| Crystal | System | Theory | Remark | Result |
|---|---|---|---|---|
| H-passivated Si(001)-(2×1) | reaction H* + H* → H2(g) (recombinative desorption) at facing atoms of two dimer rows (Ge-H and Ge-H), 2.36 nm² cell | RPBE//r2SCAN+rVV10 | r2SCAN+rVV10 missed its lab check on barriers; the path was followed in a higher electronic state | activation energy 1.82 eV; reverse reaction barrier relative to the adsorbed product state 0.31 eV |
| hydroxylated α-cristobalite SiO2(101) with 4.9 single silanols per nm² | reaction O-Hf(NEtMe)3* + H2 → O-HfH(NEtMe)2* + HNEtMe (co-reactant's ligand exchange; following O-H* + Hf(NEtMe)4 → O-Hf(NEtMe)3* + HNEtMe; the grafted Hf is bonded to one O and one OH of the surface), 1.63 nm² cell | r2SCAN+rVV10 | this method missed its lab check on barriers; a lower path may exist | Ea from the adsorbed state 1.03 eV; ETS relative to separated reactants 0.94 eV; reverse reaction barrier relative to the adsorbed product state 0.50 eV; max(Ej − Ei) over all states i and later states j of the reaction path, including the desorbed state 1.19 eV |